- trigonal Br1 Ir1 La1 (space group P-3m1, no. 164): r2SCAN+rVV10 calculated band gap in the presence of spin-orbit coupling 0.00 eV
- orthorhombic Co1 Mg14 Zn1 (space group Amm2, no. 38): r2SCAN meta-GGA bulk modulus K 42 GPa
- monoclinic Ru2 Si1 (space group C2/m, no. 12): r2SCAN meta-GGA mean Bader basin volume V_Bader of Ru 14.7 Å3, mean Bader basin volume V_Bader of Si 9.4 Å3
- monoclinic Mn1 S4 Te1 (space group P2/m, no. 10): r2SCAN+rVV10 shear modulus 21.8 GPa, Young modulus 54.1 GPa, Poisson's ratio ν 0.24, mass density 4.05 g/cc, bulk modulus B 26.5 GPa, AU 5.0
- tetragonal Li1 Te2 Tl1 (space group I-42d, no. 122): r2SCAN+rVV10 shifted to the HSE06 gap RI at 589 nm (polarization ⊥ c) 4.27, RI at 589 nm (along c) 4.02
- Y3Rh2Ir (space group P4/mmm): r2SCAN meta-GGA interband ε2 at 0.5 eV 94, interband ε2 at 0.75 eV 59, interband ε2 at 1 eV 37, interband ε2 at 1.25 eV 23, interband ε2 at 1.5 eV 16, interband ε2 at 2 eV 9.0
- monoclinic Ca2Nb2O7 (calcium pyroniobate) (space group C2/m, no. 12): r2SCAN meta-GGA ⟨q_Bader⟩(Ca) 1.63 e, ⟨q_Bader⟩(Nb) 2.77 e, ⟨q_Bader⟩(O) -1.26 e
- orthorhombic F8 Np1 Sr1 Tl2 (space group Pmmm, no. 47): r2SCAN+U ⟨q_Bader⟩(Tl) 0.88 e, ⟨q_Bader⟩(Sr) 1.74 e, ⟨q_Bader⟩(Np) 2.83 e, ⟨q_Bader⟩(F) -0.79 e
- WMoFeB2 (space group Imm2): r2SCAN meta-GGA B 2p PDOS per atom integrated over occupied states 2.6, occupied B 2p band centre relative to EF -4.96 eV
- orthorhombic As2 Hf7 P2 (space group Imm2, no. 44): r2SCAN meta-GGA real permittivity ε′ at 633 nm 3.1, imaginary permittivity ε″ at 633 nm 19
- Cr3RhAs4 (space group P2/m): r2SCAN meta-GGA unscreened plasma frequency 3.48 eV, rms band velocity at the Fermi level 4.39 ×10⁵ m/s, ρ·λ 20.5 ×10⁻¹⁶ Ω m², lowest Drude plasma frequency 3.35 eV, largest principal plasma frequency 3.69 eV, figure of merit ρλ along the optimal transport axis 17.8 ×10⁻¹⁶ Ω m²
- orthorhombic Bi3 Ca1 Pd1 (space group Amm2, no. 38): r2SCAN+rVV10 calculated energy band gap 0.00 eV
- BaSrAuGe3 (space group Fmmm): r2SCAN meta-GGA mean Bader basin volume V_Bader of Ba 27.0 Å3, mean Bader basin volume V_Bader of Sr 20.7 Å3, mean Bader basin volume V_Bader of Au 30.1 Å3, mean Bader basin volume V_Bader of Ge 27.1 Å3
- rhombohedral B6 Co12 La1 (space group R-3m, no. 166): r2SCAN meta-GGA ρλ figure of merit along the worst transport axis 18.7 ×10⁻¹⁶ Ω m², transport spin polarisation 55 %
- tetragonal Ag3 Au1 Pd12 (space group P4/mmm, no. 123): r2SCAN meta-GGA dNN(Pd–Ag) 2.79 Å, distance between nearest palladium atoms 2.79 Å, dNN(Pd–Au) 2.80 Å
- tetragonal Al1 Nb5 Ta2 (space group I4/mmm, no. 139): r2SCAN meta-GGA real permittivity ε′ at 633 nm -14, imaginary permittivity ε″ at 633 nm 21
- tetragonal Hf1 Ti4 Zn1 (space group P4/mmm, no. 123): r2SCAN meta-GGA dNN(Ti–Zn) 2.75 Å, distance between nearest titanium atoms 2.85 Å, distance between nearest hafnium atoms 3.00 Å
- tetragonal Mo2 Nb1 Zr1 (space group P4/mmm, no. 123): r2SCAN meta-GGA Fermi-level density of states 1.07 per eV per atom
- tetragonal Au2 Cu2 Ti3 (space group I4/mmm, no. 139): r2SCAN meta-GGA calculated band gap in the presence of spin-orbit coupling 0.00 eV
- Li2YScTe4 (space group P2/m): r2SCAN+rVV10 volume per atom 27.1 Å³ per atom
- monoclinic Cl8 Li2 Pb3 (space group C2/m, no. 12): r2SCAN+rVV10 calculated energy band gap 3.73 eV
- orthorhombic La1 Zn2 (space group Imma, no. 74): r2SCAN meta-GGA single-crystal elastic constant C11 113 GPa, single-crystal elastic constant C12 34.6 GPa, single-crystal elastic constant C13 34.4 GPa, single-crystal elastic constant C22 94.9 GPa, single-crystal elastic constant C23 48.7 GPa, single-crystal elastic constant C33 49.1 GPa
- Sr3LaZn4 (space group P4/mmm): r2SCAN meta-GGA N_4d(EF) of Sr in states/(eV·Sr atom) 0.72, N_5d(EF) of La in states/(eV·La atom) 0.89, N_4f(EF) of La in states/(eV·La atom) 0.14, N_3d(EF) of Zn in states/(eV·Zn atom) 0.006
- monoclinic K3 O6 Rh1 Sr2 (space group C2/m, no. 12): r2SCAN shifted to the HSE06 gap refractive index along the b axis at 589 nm 0.93, n(589 nm) at 3° from the a axis 1.81, n(589 nm) nearly ⊥ ab 2.32